Calculated properties

With LAK on r²SCAN geometries, we obtain for a Zn atom (bonded to 4 O; 2.34 Å from the defect) at interstitial H (charge -1; as a hydroxyl; nearest metals In at 2.3 Å, Zn at 2.3 Å, Zn at 2.6 Å, In at 2.7 Å and In at 2.8 Å) in a-In–Ga–Zn–O with cation ratio In:Ga:Zn = 3:1:1 (remark: such values missed their lab check; a learned potential made the glass; it may ionize in a larger cell; metals trap two of the electrons, and in HSE06 such forms are almost never as stable as charge +1) a quadrupole coupling C_Q of ⁶⁷Zn of -15.1 MHz.

Calculations on As-doped InGaZnO4 (R3m, 11.1% of Ga sites substituted, 1.4×10²¹ cm⁻³) (crystalline, Ga and Zn in distinct layers, ordered neutral dopants, lattice constants fixed at pristine r2SCAN values, dopant site symmetry m, SOC neglected) with HSE06 on r²SCAN geometries (remark: not checked against measurements; another form is close in energy, and other methods may prefer it; one dopant per cell can't show mixed charge states) yield a number of free carriers per dopant in the host's bands of 0.00.

Calculations on Au on Ti's site in tetragonal SrTiO3 (space group I4/mcm) (charge -2, spin 1/2, about C1 symmetry, nucleus: Ti with 6 O at 1.82 to 2.07 Å, 3.9 Å from the atom with the most spin) with r²SCAN on HSE06 geometries (remark: this charge is never the stable one; some of the distortion may be the host's own) yield a net spin on the atom (in its Voronoi cell) of 0.034 electrons.

With HSE06 on r²SCAN geometries, we obtain for an O atom (bonded to 1 In, 1 Ga and 1 Zn; 2.49 Å from the defect) at interstitial H (charge -1; as a hydroxyl; nearest metals Ga at 2.4 Å, In at 2.5 Å, Ga at 2.7 Å, Zn at 2.7 Å and In at 2.7 Å) in a-In–Ga–Zn–O with cation ratio In:Ga:Zn = 2:1:1 (remark: such values missed their lab check; a learned potential made the glass; metals trap two of the electrons, and in HSE06 such forms are almost never as stable as charge +1; includes a lasting rearrangement of the glass) a quadrupole coupling C_Q of ¹⁷O of 5.48 MHz.

Calculations on a nearest-neighbor Ti_Hf–B_Si pair in hafnium silicate (space group I4_1/amd) (charge 0, spin 1/2, about Cs symmetry, nucleus: Si with 4 O at 1.62 to 1.64 Å, 3.14 Å from the atom with the most spin) with PBEsol on HSE06 geometries (remark: a lower, rearranged state exists) yield a net spin on the atom (in its Voronoi cell) of -0.001 electrons.

Calculations on an ordered monolayer of the alkyne C14H26 (R-C≡CH → RCC* + ½ H2, R = dodecyl) on bare Rh(111) with r²SCAN+rVV10 on rev-vdW-DF2 geometries (remark: this kind of calculation missed its lab check) yield a packing density with the lowest energy per molecule (out of 4.02, 4.6 and 5.36) of 4.02 molecules/nm².

Calculations on the reaction Cu(hfac)(cod)(g) + 2 Al(CH3)3(g) → CuAl2(s) + cod(g) + CHCCHCCF2(g) + 2 HCHO(g) + 4 CH3F(g) + 1/2 H2(g) (cod: 1,5-cyclooctadiene, hfac: hexafluoroacetylacetonate) with RPBE//rev-vdW-DF2 (remark: this method missed its lab check, putting depositions too far uphill) yield an electronic reaction energy of 5.00 eV, a reaction free energy with each gas at 1 bar (200 °C) of 0.98 eV, a reaction free energy with each gas at 1 bar (300 °C) of 0.20 eV and a reaction free energy with each gas at 1 bar (400 °C) of -0.56 eV.

Calculations on a nearest-neighbor Vac_Al–Si_Al pair in wurtzite aluminum nitride (space group P6_3mc) (charge -1, spin 1/2, about C1 symmetry, nucleus: Al with 4 N at 1.89 to 1.90 Å, 4.62 Å from the atom with the most spin) with PBEsol on HSE06 geometries (remark: the isotropic part lacks core polarization) yield an isotropic ²⁷Al hyperfine coupling a of 6.16 MHz and an axial ²⁷Al hyperfine coupling b (A∥ = a + 2b) of 1.12 MHz.

With HSE06-D3//r²SCAN+rVV10, we obtain for SiHMe3 adsorbed on fluorinated bixbyite In2O3(111), with 3.4 bridging F per nm² (coverage 0.56 per nm², intact) (remark: not checked against measurements; at best metastable, as a reacted form is lower in r2SCAN+rVV10) an adsorption energy (negative if bound) of -0.96 eV.

Calculations on a 3-atom Ta cluster on TiN(111), with a full layer of NH in the places of the next N (lowest form found, including any reaction with the surface) with RPBE (remark: the same calculation in r2SCAN+rVV10 missed its lab check; it reacts with the surface, and a lower structure may well be missing; an idealized termination) yield a binding energy per atom against isolated adatoms (positive if bound) of -0.06 eV and an energy per atom relative to the bulk metal of -0.02 eV.

Calculations on a nearest-neighbor Vac_Ga–Sn_Ga pair in wurtzite gallium nitride (charge +1, spin 3/2, about Cs symmetry, nucleus: Ga with 4 N at 1.92 to 1.95 Å, 3.91 Å from the atom with the most spin, mean of 2 alike) with HSE (remark: the ground state is unsure; the isotropic part lacks core polarization) yield a principal ⁶⁹Ga hyperfine value (smallest in size) of -35.4 MHz, a principal ⁶⁹Ga hyperfine value (middle in size) of -35.4 MHz and a principal ⁶⁹Ga hyperfine value (largest in size) of -36.6 MHz.

With r²SCAN+rVV10, we obtain for (Ti, C)-codoped rock-salt Al0.67Sc0.33N with 8.33% of the cations replaced by Ti and 8.33% of the anions by C (fully relaxed Al28Sc16Ti4C4N44 supercell, one special quasi-random structure) a volume per cation site of 19.10 Å³.

With LDA, we obtain for Gd-doped, O-deficient tetragonal Hf0.25Zr0.75O2 (P42/nmc) with Gd on 6.25% of cation sites and compensating vacancies on 1.56% of O sites (fully relaxed Zr23Hf7Gd2O63 supercell, one special quasi-random structure) (remark: the same calculation in r2SCAN+rVV10 missed its lab check) an energy relative to the polar Pca21 phase of -10.3 meV per formula unit.

Calculations on a nearest-neighbor W_Hf–Sr_Hf pair in ordered Hf0.5Zr0.5O2 (space group Pc) (polar orthorhombic phase, Hf and Zr in alternate (001) planes, charge -2, spin 1, about C1 symmetry, nucleus: O with 1 Zr at 1.97 Å, 1 W at 2.00 Å and 1 Sr at 2.26 Å, 2.0 Å from the atom with the most spin) with PBEsol on HSE06 geometries yield an isotropic ¹⁷O hyperfine coupling a of 0.44 MHz, an axial ¹⁷O hyperfine coupling b (A∥ = a + 2b) of -2.73 MHz, a quadrupole coupling eQVzz/h of ¹⁷O of -2.52 MHz and a net spin on the atom (in its Voronoi cell) of 0.091 electrons.

Calculations on the band of the twist of SiH2 bonded to two Ge (one mode per cell) at the reacting site before the step SiH2* → SiH* + H* (bridging neighbouring atoms of two dimers in one row (Ge and Ge)) on otherwise clean Si(001)-2×1 (2.4 nm² cell) with GGA-PBEsol (remark: not checked against measurements) yield an infrared intensity (per cell, field normal to the surface) of 0.0 km/mol.

With binary-encounter-Bethe (BEB) theory on G0W0 levels//ωB97X-D3(BJ), we obtain for gaseous SiMe3(SH) (name: trimethyl(sulfanyl)silane) (remark: not checked against measurements) a total electron-impact ionization cross section at 70 eV of 17.4 Å², a total electron-impact ionization cross section at 100 eV of 16.5 Å², a total electron-impact ionization cross section at 200 eV of 12.5 Å², a total electron-impact ionization cross section at 500 eV of 7.12 Å² and a total electron-impact ionization cross section at 1000 eV of 4.25 Å².